formula & symmetry & theory & result \\
\hline
Ba2ThUS6 & P21/c & r2SCAN+rVV10 & hole effective density of states (Nv) at 300 K 6.1e+20 cm^-3; VB1–VB2 splitting in the spin channel of the VBM 0.00 eV; magnitude of the VBM offset between spin channels 1.40 eV \\
Ba4TiSb4 & P42/nmc & r2SCAN+rVV10 & slope of Eg versus pressure -31.2 meV/GPa; theoretical ∂Eg/∂(ln V) 1.06 eV; theoretical volume deformation potential of the minimum direct band gap 1.02 eV; inverse volume compressibility 34.1 GPa \\
triclinic Ba2NiTe4O10Cl2 & P-1 & r2SCAN+U shifted to the HSE06 gap & photon energy at which the direct absorption coefficient reaches 1 μm⁻¹ 4.59 eV; theoretical offset of the absorption onset above the band gap 0.08 eV; photon energy at which the direct absorption coefficient reaches 10 μm⁻¹ 5.41 eV; α_direct at λ = 589 nm 0.00 per μm; ideal solar cell efficiency η (thickness L = 0.5 μm, direct absorption) 0.0 % \\
S & Fddd & r2SCAN+rVV10 & hole mass along the a-axis 0.73 m_0; hole effective mass along c 1.2 m_0; hole eff. mass (b direction) 1.5 m_0 \\
orthorhombic copper disulfide & Pnnm & r2SCAN meta-GGA & unscreened Drude ħω_p 4.98 eV; minimum unscreened ħω_p over polarizations 4.43 eV; lowest volume plasmon energy Ep 2.12 eV; width of the transparent region above the plasmon frequency 0.40 eV; quasi-static Q_LSPR (−ε1/ε2) at 633 nm 0.77; opaque-surface solar absorptance α_sol 48 % \\
cubic RuRhCuGe & F-43m & r2SCAN meta-GGA & modulus of elasticity in shear 95.3 GPa; E 252 GPa; transverse contraction ratio 0.32; density ρ 10.8 g/cm3; inverse volume compressibility 235 GPa; A^U 0.21 \\
rhombohedral ordered Cs0.375Rb0.125K0.5Br & R-3m & r2SCAN+rVV10 & mean atomic volume 39.9 Å^3/atom \\
monoclinic SrSbBr & P21/m & HSE06 hybrid DFT & theoretical band gap including spin-orbit coupling 0.17 eV \\
tetragonal La5Sb2AsN & P4/mmm & r2SCAN+rVV10 & optical absorption per unit volume of a small spherical particle in water between 400 and 700 nm 11 μm²/μm³; optical absorption per unit volume of a small spherical particle in water between 700 and 1350 nm 12 μm²/μm³ \\
AuTiS2 & P63/mmc & r2SCAN meta-GGA & 5d orbital population per Au atom (occupied states) 9.6; band center ε_5d − E_VBM of occupied Au states -3.93 eV; 3d orbital population per Ti atom (occupied states) 2.8; band center ε_3d − E_VBM of occupied Ti states -2.82 eV; 3p orbital population per S atom (occupied states) 4.6; band center ε_3p − E_VBM of occupied S states -4.23 eV \\
tetragonal LaPd8Ga4 & I4/mmm & r2SCAN meta-GGA & heat of formation -0.69 eV atom⁻¹ \\
tetragonal ordered YSb0.2As0.8 & I4/m & r2SCAN+rVV10 & bare plasma frequency ωpl 1.96 eV; Fermi-surface rms average of vF 6.55 ×10⁵ m/s; ρ0 × λ 84.9 ×10⁻¹⁶ Ω m²; lowest plasma frequency ωp 1.95 eV; largest principal plasma frequency 1.97 eV; resistivity scaling figure of merit ρλ for the best axis 84.1 ×10⁻¹⁶ Ω m² \\
hexagonal Nd2RhSi3 & P6/mmm & r2SCAN meta-GGA & optical absorption per unit volume of a small spherical particle in water between 400 and 700 nm 15 μm²/μm³; optical absorption per unit volume of a small spherical particle in water between 700 and 1350 nm 6.5 μm²/μm³ \\
K2Li14Zr3O14 & Immm & r2SCAN meta-GGA & 3p orbital population per K atom (occupied states) 6.0; band center ε_3p − E_VBM of occupied K states -12.82 eV; 4d orbital population per Zr atom (occupied states) 1.9; band center ε_4d − E_VBM of occupied Zr states -2.52 eV; 2p orbital population per O atom (occupied states) 5.2; band center ε_2p − E_VBM of occupied O states -1.43 eV \\
AlAsO4 & P3121 & HSE06 hybrid DFT & theoretical energy gap 6.28 eV \\
triclinic HgNpCl3 & P-1 & HSE06 hybrid DFT & theoretical minimum direct band gap 2.92 eV \\